r2SCAN meta-GGA predicts that AgCuRuF6 in P42nm has a maximum sphere-projected spin moment of 0.93 μ_B and a total energy of the lowest non-AM ordering minus that of the lowest AM ordering of -25 meV per magnetic atom.
r2SCAN meta-GGA predicts that intermetallic SrCaGa2 in Cmcm has a reflectivity (450 nm) of 40 %, a reflectivity (550 nm) of 51 %, a reflectivity (633 nm) of 54 % and a reflectivity (650 nm) of 54 %.
r2SCAN meta-GGA gives As2 Sb1 Sc6 Te3 in C2/m a bulk modulus of 73 GPa.
r2SCAN meta-GGA gives double perovskite Ba2CdReO6 a number of 2p electrons per oxygen atom in filled states of 5.1 and an occupied O 2p band centre relative to the VBM of -4.38 eV.
r2SCAN meta-GGA predicts that the calcium palladium uranium selenide CaPdUSe3 in P21/m has an electronic density of states N(EF) with SO coupling of 0.29 per eV per atom.
r2SCAN meta-GGA predicts that ruthenium-99 Mössbauer spectra of C1 Ca1 Ge1 Ru2 in Cmcm has a Ru isomer shift relative to Ru metal of -0.21 mm/s, a signed quadrupole coupling constant (QCC) of Ru of -0.66 mm/s, a principal EFG component Vzz at the Ru site of -8.46 ×10²¹ V/m² and a quadrupole asymmetry parameter for ruthenium of 0.80.
HSE06 hybrid DFT predicts that RuV3S6 in P-1 has a calculated single-spin-channel band gap of 1.46 eV.
r2SCAN meta-GGA gives intermetallic Sc5Au4Zn in P4/mmm a shear modulus of 44.1 GPa, a modulus of elasticity of 116 GPa, a Poisson's ratio of 0.32, a crystal density of 9.33 g/cc, a modulus of hydrostatic compression of 108 GPa and a Ranganathan–Ostoja-Starzewski anisotropy index of 0.65.
r2SCAN meta-GGA predicts that intermetallic Li2AuBi in F-43m has a stiffness coefficient c11 of 58.3 GPa, a stiffness coefficient c12 of 50.8 GPa and a stiffness coefficient c44 of 31.6 GPa.
r2SCAN meta-GGA gives Co2RuGa3 in P4/mmm a reflectivity (450 nm) of 40 %, a reflectivity (550 nm) of 49 %, a reflectivity (633 nm) of 52 % and a reflectivity (650 nm) of 52 %.
r2SCAN meta-GGA gives the titanium vanadium silicide Ti3V2Si3 in P63/mcm an absolute value of the nuclear quadrupole coupling constant of vanadium of 3.97 MHz, a highest NQR transition frequency for V of 0.851 MHz, a principal EFG component Vzz at the Si site of 3.13 ×10²¹ V/m² and a quadrupole asymmetry parameter for silicon of 0.48.
HSE06 hybrid DFT gives Sr5As2P6 in C2/m a calculated minimum direct energy gap of 1.84 eV and a calculated band gap including spin-orbit coupling of 1.70 eV.